Crystal & Space group & Method & Remark & Result \\
\hline
Cu3Ag & Pmma & r²SCAN & - & elastic constant (C11) 175 GPa; elastic constant (C12) 127 GPa; elastic constant (C13) 125 GPa; elastic constant (C22) 171 GPa; elastic constant (C23) 127 GPa; elastic constant (C33) 169 GPa \\
monoclinic NaY(PO$_4$)F & C2/m & HSE06 & - & calculated band gap 7.52 eV \\
triclinic lithium tellurite & P-1 & r2SCAN+rVV10 & - & field gradient Vzz (Te) -44.5 ×10²¹ V/m²; field gradient's asymmetry (Te) 0.03 \\
tetragonal MnIrZn$_2$ & I4/mmm & r²SCAN & - & colour CIELAB (L*) 77; colour CIELAB (a*) -2; colour CIELAB (b*) -5; colour CIELAB (C*) 5 \\
zircon-type tantalum orthoborate & - & r²SCAN & - & bulk over shear modulus 1.75; longitudinal sound speed 8.12 km/s; transverse sound speed 4.63 km/s; mean sound speed 5.14 km/s; Debye temperature 741 K; minimum lattice thermal conductivity 2.3 W/(m K) \\
Ba3AuGa & Fmmm & r²SCAN & - & width of hyperbolic range 0.00 eV; mean interband ε2 from 800 to 2500 nm 27 \\
orthorhombic perovskite strontium metaplumbate & - & r2SCAN shifted to the HSE06 gap & - & refractive index at 589 nm (along a) 2.73; refractive index at 589 nm (along b) 2.69; refractive index at 589 nm (along c) 2.82 \\
monoclinic La$_4$IrPtAg$_2$ & P2/m & r²SCAN & - & mean Bader charge (La) 1.45 e; mean Bader charge (Ir) -1.92 e; mean Bader charge (Pt) -1.76 e; mean Bader charge (Ag) -1.05 e \\
tetragonal HfZrAu & P4/mmm & r²SCAN & - & electrons per atom (filled shells, Hf 5d) 3.0; band centre from the Fermi level (filled shells, Hf 5d) -1.91 eV; electrons per atom (filled shells, Zr 4d) 3.1; band centre from the Fermi level (filled shells, Zr 4d) -1.77 eV; electrons per atom (filled shells, Au 5d) 9.5; band centre from the Fermi level (filled shells, Au 5d) -5.34 eV \\
CuNiAsS2 & Cmc21 & r²SCAN & metallic, and in good metals electrons carry most of the heat & bulk over shear modulus 2.50; longitudinal sound speed 5.50 km/s; transverse sound speed 2.81 km/s; mean sound speed 3.15 km/s; Debye temperature 372 K; minimum lattice thermal conductivity 0.97 W/(m K) \\
orthorhombic Pd$_{14}$AgAl & Amm2 & r²SCAN & - & formation energy -0.14 eV/atom \\
monoclinic Ba$_2$RhIrO$_6$ & C2/m & r²SCAN & - & formation energy -1.85 eV/atom \\